PbSi5C3Ge3 [P3m1] was studied in GFN1-xTB (tight binding), where its B_0 equals 104 GPa.
Within r2SCAN, TaTiGeSi3 [C222] ((010) plane strained biaxially by -1.5%) is found to have a density of states within about 0.4 eV of the Fermi energy of 0.269 states/eV per atom, a ΔE vs. the undeformed cell of 10.31 meV per atom and an avg. in-plane stress (+ = tension) of -7.710 GPa.
Within PBE, Ta2CSi [Pmmn] (at 12 GPa) is found to have a density of states within about 0.2 eV of the Fermi energy of 0.515 states/eV per atom.
Within LAK, MoNb [Pm-3m] is found to have an E_f of -0.1 eV/atom.
Ti3Sn [Pm-3m] was studied in PBEsol, where its cell volume per atom equals 18 Å^3/atom.
Within r2SCAN, arsenopyrite iron arsenide sulfide ((100) in-plane biaxial strain of -4.5%, no out-of-plane cell relaxation) (remark: doubtful) is found to have a hole effective mass (harmonic mean over directions) of 1.152 m0.
Within PBEsol, MoWS2Se2 [P-3m1] ([1-100] axis strained by +1%, remaining dimensions unchanged) is found to have a hole effective mass (harmonic mean over directions) of 1.039 m0.
Pt2Co3Fe3 [Pmmm] was studied in LDA, where its magnetic moment per atom equals 1.6 μ_B/atom.